Simulation summary

| formula | case | theory | remark | energy relative to the polar form [meV per 8-atom cell] |
|---|---|---|---|---|
| monolayer TaOClBr in the NbOI2 structure with alternating Cl and Br bridges and metal–metal dimers across the Cl bridges | in a form with no polar shift, on the polar form's lattice | r2SCAN meta-GGA | not checked against measurements; it has no polar well | 0.0 |
| two-dimensional TiOBr2 monolayer with the NbOI2-type lattice | in a form with no polar shift, on its own relaxed lattice | DFT-LDA | not checked against measurements | 34.45 |
| two-dimensional NbOCl2 monolayer with the NbOI2-type lattice | at -2% biaxial strain, in a form with no polar shift, on the polar form's lattice | r2SCAN meta-GGA | not checked against measurements | 1.01 |
| two-dimensional TiOF2 monolayer with the NbOI2-type lattice | in a form with the cell's two metals shifted opposite ways, on the polar form's lattice | DFT-LDA | not checked against measurements; the polar form is unstable | -30.18 |
| an NbOI2-type monolayer of TaOFCl (Cl and F on alternate bridges, with the metals paired across Cl) | in a form with no polar shift, on the polar form's lattice | r2SCAN+rVV10 | not checked against measurements; it has no polar well | 0.0 |